Simulation summary

rev-vdW-DF2 gives the reaction H2* + Cl* → HCl* + H* on Al/Ir-terminated IrAl(110) precovered with 7.8 Cl per nm² (1.02 nm² cell) (remark: not checked against measurements; the layer rearranges into a higher form than its reference, and a lower one may exist) a reaction energy for separately adsorbed reactants and products of -0.53 eV.
HSE06 on r2SCAN geometries gives bulk GaP (F-43m) in which Si substitutes for 6.25% of the P (N_Si = 1.5×10²¹ cm⁻³) (periodic array of neutral dopants, at the undoped r2SCAN lattice, no spin-orbit coupling) (remark: not checked against measurements) an ε_v − ε_F for the undoped host with a jellium background at matched hole concentration of 0.346 eV.
LAK on r2SCAN geometries predicts that the F-43m InP host with titanium incorporated at 3.12% of the indium lattice positions (6.1×10²⁰ cm⁻³) (periodic array of neutral dopants, at the undoped r2SCAN+rVV10 lattice, site symmetry -42m, no spin-orbit coupling) (remark: not checked against measurements; another form is close in energy, and other methods may prefer it) has a CB velocity ratio (doped/undoped, corrected for zone folding, at the E_F expected for 1 e⁻ per dopant) of 0.93, a Bloch character of the unfolded conduction band at the filling level for one electron per dopant atom of 80 %, a Ti contribution to the conduction band at the energy reached by filling it with one electron per dopant of 14 % and a replaced-atom character of the undoped conduction band at the energy corresponding to a filling of one electron per dopant of 1.9 %.
hybrid DFT (HSE06) gives Sc adsorbed on free-standing single-layer 2H-MoTe2 (remark: a charge is only barely stable) a stable charge state, max. of 2 e and a lower limit of the stable charge-state range of -1 e.
PBE0-D3(BJ)//ωB97X-D3(BJ) gives the gas-phase protolysis Sc(Me-amd)Cp2 + HCl → ScCp2Cl + HMe-amd (HMe-amd: N,N'-dimethylacetamidine, Me-amd: N,N'-dimethylacetamidinate) (remark: the same calculation in ωB97M-V missed its lab check on activation energies) a singlet TS enthalpy at 298 K with respect to the isolated reactants (step 1 of 2) of -45.9 kJ mol⁻¹.
r2SCAN with a full core hole gives an O atom (neighbours Ga at 1.79 Å (which has 4 O), Zn at 1.92 Å (5 O), In at 2.20 Å (6 O)) in In-Ga-Zn oxide (amorphous, 5:1:3 metal atomic ratio) (defect-free, quenched sample 5, 1 eV broadening, energy scale calibrated to ZnO's measured peak) (remark: such values missed their lab check; a learned potential made the glass) an O K-edge onset energy (σ = 0.25 Mb) of 531.94 eV, an O K-edge XAS intensity-weighted average energy (IWAE, 528–548 eV) of 538.45 eV, an oxygen K-edge absorption peak energy (1st of 2 peaks) of 534.4 eV and an energy of the 2nd of 2 maxima in the oxygen K-edge X-ray absorption spectrum of 538.9 eV.
DD-PBE0 on HSE06 geometries predicts that an As–vacancy defect pair (AsGe–VO) in rutile GeO2 (P42/mnm) (charge 0, spin 1/2, about Cs symmetry, nucleus: O with 2 Ge at 1.83 to 1.92 Å and 1 As at 1.97 Å, 1.92 Å from the atom with the most spin) (remark: this charge is never the stable one) has an isotropic ¹⁷O hyperfine constant A_iso of -26.1 MHz, an anisotropic part b of the ¹⁷O hyperfine interaction (A∥ = a_iso + 2b) of -15.1 MHz, an oxygen-17 quadrupole coupling constant (QCC) of 7.34 MHz and an atomic spin population (Voronoi partitioning) of 0.086 electrons.
PBEsol ΔSCF on r2SCAN+rVV10 geometries predicts that a surface Al atom (bonded to 4 O, and to O of the adsorbate; 1.6 Å below the adsorbate-free surface's top heavy atom) beside intact adsorbed EtOH on hydroxylated α-Al2O3(0001) surface with 5.1 terminal and 5.1 bridging OH groups per nm² (coverage 0.73 per nm²) (remark: a bond of the surface opens) has an Al 2p3/2 BE shift from the substrate signal of 0.76 eV.
HISS predicts that Ge on Si's site next to interstitial C in diamond cubic Si (Fd-3m) (net spin 1 μB at charge +1 and 0 μB at charge 0) (remark: such values missed their lab check) has a classical (Franck-Condon) emission energy for radiative electron capture at charge +1 of 0.77 eV, an E_abs for electron photoemission to the conduction band from q = 0 (vertical) of 1.05 eV, a vertical emission energy for radiative capture of a hole by the defect in charge state 0 of 0.38 eV and a vertical optical transition energy for hole ionization at q = +1 of 0.65 eV.
DFT-LDA predicts that a bilayer of H-MoSTe (S-Mo-Te from the bottom) on H-MoSTe (Te-Mo-S from the bottom) sliding from AbA BcB to AbA CaC stacking (sites lettered from the bottom, anions in capitals) (remark: the same calculation in r2SCAN+rVV10 missed its lab check; rough, as the gap is nearly or fully closed) has a shear soliton width (Frenkel-Kontorova model) of 3.35 nm.
PBE0-D3(BJ)/SMD//B3LYP-D4 with 12 explicit outer waters predicts that the aqueous equilibrium [Ba(C2H5O7P2)(H2O)6]⁻ ⇌ [Ba(C2H4O7P2)(H2O)4]²⁻ + 2 H2O + H⁺ (ligand, in any protonation state: 1-hydroxyethane-1,1-diphosphonate) (remark: the same calculation in ωB97M-V/SMD missed its lab check; the method's mean absolute error on like measurements is 2.2 log units) has an acid dissociation exponent at 25 °C of 2.1.
HISS predicts that interstitial H in cubic Sc2O3 (Ia-3) (net spin 1 μB at charge 0 and 0 μB at charge -1) (remark: one charge is never the lowest (negative U)) has a mass-weighted displacement ΔQ between charge states 0 and -1 of 2.46 amu^½ Å and a largest atom displacement on changing charge state, 0/-1 of 0.16 Å.